Crystal, Theory, Remark, Result
the reaction Ta(NH3)Cl2* → Ta(NH3)Cl* + Cl* on N-terminated ε-TaN(10-11), rev-vdW-DF2, -, "dTS(Ta-Cl), breaking bond 3.01 Å; magnitude of the imaginary frequency at the transition state in the rigid-slab approximation 82 cm⁻¹; net Bader charge on the adsorbate in the activated complex 0.24 e; zero-point energy correction to the forward activation energy -0.03 eV"
reaction Ta(CH3)3Cl2* + Si* → Ta(CH3)3Cl* + SiCl* on Si-terminated TaSi2(10-12), rev-vdW-DF2, "a lower path, on which other bonds change too, may exist", "dTS(Ta-Cl), breaking bond 2.64 Å; d(Cl–Si) at the transition state for the incipient bond 2.51 Å; magnitude of the imaginary frequency at the transition state in the rigid-slab approximation 93 cm⁻¹; net Bader charge on the adsorbate in the activated complex -0.88 e; zero-point energy correction to the forward activation energy -0.04 eV"